DFT results

| formula | space group | method | atomic volume [Å3/atom] |
|---|---|---|---|
| AuAsS | Pnma | PBE | 24 |
| VTaSi₂ | Pmmm | LDA | 14 |